Simulation summary

Calculations on V2TiGa2 [P4/mbm] with r²SCAN yield a mean density of states in a window of roughly ±0.4 eV centred on EF of 0.802 states/eV per atom.
Calculations on Sn2SiGe5C2 [Cm] with PET-OMAD-S (machine-learned potential) yield a bulk modulus K of 85 GPa.
Calculations on Hf2Au2In [P42/mnm] with GGA-PBEsol yield a lowest zone-center optical phonon frequency (negative if imaginary) of 55.71 1/cm.
Calculations on the (010) surface of Sc3FeC4 [Immm] (4.3 Å film) with HSE yield an E_vac − EF of 3.52 eV.
With r2SCAN+rVV10, we obtain for TaRhCu4 [F-43m] a V/N of 12.4 A^3/atom.
Calculations on P substituting for O in Li8IrO6 [R-3] (8.33% P) with GGA-PBEsol yield a mean density of states in a window of roughly ±0.4 eV centred on EF of 0.294 states/eV per atom, a spin polarization ratio near the Fermi energy of 13.71 %, a total spin magnetic moment of the cell of 0.995 Bohr magnetons and a maximum atom-resolved spin moment of 0.340 Bohr magnetons.
Calculations on substitutional rhodium on the nickel site (Rh_Ni) in BaNiO2 [Cmcm] (1 of 8 replaced) with GGA-PBEsol (remark: doubtful) yield a total spin magnetic moment of the cell of 0.333 Bohr magnetons and a maximum atom-resolved spin moment of 0.063 Bohr magnetons.
With r2SCAN+SOC, we obtain for V substituting for Zr in AlB2-type ZrB2 [P6/mmm] (1 in 8) a ΔE_sub of 1.78 eV.
With GGA-PBEsol, we obtain for substitutional antimony on the tellurium site (Sb_Te) in a sheet of Te2As2Se (1 of 24 replaced) an E_vac − EF of 4.93 eV.
With r²SCAN, we obtain for a neutral scandium antisite on the bismuth site (Sc_Bi) in Sc3P2Bi [P63/mmc] (36 atoms per supercell, pure elements as reference) a formation energy of 2.59 eV.
With LC-ωPBE, we obtain for substitutional carbon on the nitrogen site (C_N) (next to 3 Al and 1 Ga) in In2Ga3Al2N7 [Cm] (1 of 21 replaced) (remark: doubtful) a calculated largest gap near EF of 6.264 eV.
Calculations on a neutral Ni-on-Ga antisite in CaNi2Ga [P63/mmc] (32-atom cell) with HSE yield a mean density of states in a window of roughly ±0.4 eV centred on EF of 0.416 states/eV per atom.
With r²SCAN, we obtain for the (110) surface of MoFe2Al [Fm-3m] (8.2 Å film) (remark: not the ground state; doubtful: it includes the strain energy of another functional's geometry) a γ_surf of 2.50 J m⁻².
Calculations on the (100) face of YZrBi [I4/mmm] (4.3 Å thick) with HSE03+SOC yield a calculated band gap of 0.00 eV.
Calculations on a (10-10) slab of FePt2 (≈13 Å thick, Fe → Ru substitution at the outermost Fe sites) with r²SCAN yield a mean density of states in a window of roughly ±0.2 eV centred on EF of 0.726 states/eV per atom, a spin polarization ratio near the Fermi energy of -29.17 % and a maximum atom-resolved spin moment of 3.433 Bohr magnetons.
With r2SCAN+D3(BJ), we obtain for Y5Te [P4/mmm] a formation energy from the elements of -0.44 eV/atom.
Calculations on IrCuZnGa [I-4m2] with r2SCAN+SOC yield a mean density of states in a window of roughly ±0.2 eV centred on EF of 0.306 states/eV per atom and a ⟨vF⟩ of 7.096 10⁵ m/s.
Calculations on the (010) face of Pd5Se [C2/m] (6.5 Å thick) with GGA-PBEsol yield a γ_surf of 1.24 J m⁻².
Calculations on HgZn3STe3 [Amm2] with HSE yield a V/N of 28.1 A^3/atom.
With r²SCAN, we obtain for the (001) face of BaCuSn2 [Cmcm] (4.6 Å thick) a γ_surf of 0.69 J m⁻².
Calculations on the (101) face of Mg2Pt [I4/mcm] (10.5 Å thick) with DFT-LDA yield an E_vac − EF of 4.03 eV.
Calculations on substitutional bismuth on the tin site (Bi_Sn) in PbSnO3 [R-3] (1 of 8 replaced) with r²SCAN yield a total spin magnetic moment of the cell of 1 Bohr magnetons and a maximum atom-resolved spin moment of 0.158 Bohr magnetons.
Calculations on CaScCu2Ga2 [P-3m1] with PET-OMAD-S (machine-learned potential) yield a Voigt–Reuss–Hill shear modulus of 40.69 GPa, a polycrystalline Young's modulus (Hill) of 101.8 GPa, an elastic stiffness coefficient c11 of 163.8 GPa, an elastic stiffness coefficient c12 of 51.40 GPa, an elastic stiffness coefficient c13 of 29.48 GPa and an elastic stiffness coefficient c33 of 94.69 GPa.
Calculations on a two-dimensional crystal of SnInS2Br [P21/m] (2 ML) with MS0 yield an ionisation energy of 6.34 eV.
With GGA-PBEsol, we obtain for a (001) slab of Pt2Cu (≈11 Å thick, Pt → Ni substitution at the outermost Pt sites) a mean density of states in a window of roughly ±0.2 eV centred on EF of 1.788 states/eV per atom, a spin polarization ratio near the Fermi energy of -63.49 % and a maximum atom-resolved spin moment of 0.660 Bohr magnetons.
Calculations on substitutional molybdenum on the silver site (Mo_Ag) in chalcopyrite AgAlS2 [I-42d] (1 of 8 replaced) with PBEsol+DMFT yield a largest lasting magnetic moment of any d shell in the paramagnetic regime of 4.420 Bohr magnetons and a max. instantaneous d moment of 4.487 Bohr magnetons.
Calculations on the (001) face of Fe3Pt2Pd [P2/m] (13.0 Å thick) with mTASK yield a net magnetic moment μ of 1.85 μB/atom.
With PET-OMAD-S (machine-learned potential), we obtain for the (001) face of Ca4Sn2N [I41/amd] (7.2 Å thick) a γ_surf of 0.68 J m⁻².
Calculations on the (001) surface of InP [P42/mnm] (10.4 Å film) with HISS yield an ionisation energy of 5.74 eV. In experiments on InP (F-43m), the ionisation energy is 5.75 eV.
With vdW-DF-cx, we obtain for Ir3NiSi2 [Pmc21] a mean density of states in a window of roughly ±0.4 eV centred on EF of 0.589 states/eV per atom.
With HSE, we obtain for the (10-10) face of RuRh2Ga3 [P-3m1] (11.0 Å thick) a mean density of states in a window of roughly ±0.2 eV centred on EF of 0.323 states/eV per atom.
With DFT-LDA, we obtain for substitutional cobalt on the silver site (Co_Ag) in Ag2IrF6 [P-31m] (1 of 6 replaced) a mean density of states in a window of roughly ±0.4 eV centred on EF of 0.671 states/eV per atom, a spin polarization ratio near the Fermi energy of -40.20 %, a total spin magnetic moment of the cell of 4.995 Bohr magnetons and a maximum atom-resolved spin moment of 2.640 Bohr magnetons.